Calculated properties

When BaTi4O9 [Pmmn] is calculated with DFT (r2SCAN), the Bader volume averaged over Ba sites is 24.6 Å³, the Bader volume averaged over Ti sites is 6.9 Å³ and the Bader volume averaged over O sites is 13.6 Å³.

We ran DFT (r2SCAN) on BaB4O6F2 [Cc] and found that its Bader volume averaged over Ba sites is 25.5 Å³, its Bader volume averaged over B sites is 1.4 Å³, its Bader volume averaged over O sites is 15.9 Å³ and its Bader volume averaged over F sites is 16.4 Å³.

When FrIn(SO4)2 [C2/m] is calculated with DFT (r2SCAN), the Bader volume averaged over Fr sites is 41.2 Å³, the Bader volume averaged over In sites is 11.3 Å³, the Bader volume averaged over S sites is 3.5 Å³ and the Bader volume averaged over O sites is 16.2 Å³.

When Cu2S [Pn-3m] is calculated with DFT (r2SCAN), the Bader volume averaged over Cu sites is 18.3 Å³ and the Bader volume averaged over S sites is 22.5 Å³.

When CoSnF4 [P-1] is calculated with r²SCAN+U, the Bader volume averaged over Co sites is 9.3 Å³, the Bader volume averaged over Sn sites is 20.3 Å³ and the Bader volume averaged over F sites is 13.3 Å³.

We ran DFT (r2SCAN) on RbCuNpS3 [Cmcm] and found that its Bader volume averaged over Rb sites is 27.8 Å³, its Bader volume averaged over Cu sites is 13.4 Å³, its Bader volume averaged over Np sites is 18.9 Å³ and its Bader volume averaged over S sites is 30.0 Å³.

We ran DFT (r2SCAN) on CaAu9Bi2 [P6_3/mmc] and found that its Bader volume averaged over Ca sites is 14.9 Å³, its Bader volume averaged over Au sites is 21.0 Å³ and its Bader volume averaged over Bi sites is 25.1 Å³.

We ran DFT (r2SCAN) on Sc8Rh [I4/mmm] and found that its Bader volume averaged over Sc sites is 19.8 Å³ and its Bader volume averaged over Rh sites is 37.5 Å³.

We ran r²SCAN+rVV10 on AuSnF6 [P-1] and found that its Bader volume averaged over Au sites is 18.7 Å³, its Bader volume averaged over Sn sites is 9.4 Å³ and its Bader volume averaged over F sites is 14.4 Å³.

We ran DFT (r2SCAN) on La2ScPt7P3 [I-4m2] and found that its Bader volume averaged over La sites is 19.3 Å³, its Bader volume averaged over Sc sites is 9.5 Å³, its Bader volume averaged over Pt sites is 20.1 Å³ and its Bader volume averaged over P sites is 14.6 Å³.

We ran r²SCAN+rVV10 on La3Sb2Se [Fddd] and found that its Bader volume averaged over La sites is 24.2 Å³, its Bader volume averaged over Sb sites is 43.5 Å³ and its Bader volume averaged over Se sites is 35.8 Å³.

When UOBr4 [I4/m] is calculated with r²SCAN+rVV10, the Bader volume averaged over U sites is 16.5 Å³, the Bader volume averaged over O sites is 15.3 Å³ and the Bader volume averaged over Br sites is 37.4 Å³.

We ran DFT (r2SCAN) on CsBaInF6 [Imma] and found that its Bader volume averaged over Cs sites is 38.5 Å³, its Bader volume averaged over Ba sites is 24.8 Å³, its Bader volume averaged over In sites is 11.4 Å³ and its Bader volume averaged over F sites is 17.5 Å³.

We ran DFT (r2SCAN) on TlSrIO6 [P312] and found that its Bader volume averaged over Tl sites is 16.3 Å³, its Bader volume averaged over Sr sites is 18.2 Å³, its Bader volume averaged over I sites is 8.5 Å³ and its Bader volume averaged over O sites is 15.8 Å³.

When Sr2Rh4GeBi3 [P-4m2] is calculated with DFT (r2SCAN), the Bader volume averaged over Sr sites is 19.2 Å³, the Bader volume averaged over Rh sites is 22.8 Å³, the Bader volume averaged over Ge sites is 20.2 Å³ and the Bader volume averaged over Bi sites is 25.9 Å³.

When Rb2HgTe2 [Ibam] is calculated with r²SCAN+rVV10, the Bader volume averaged over Rb sites is 31.4 Å³, the Bader volume averaged over Hg sites is 26.1 Å³ and the Bader volume averaged over Te sites is 56.6 Å³.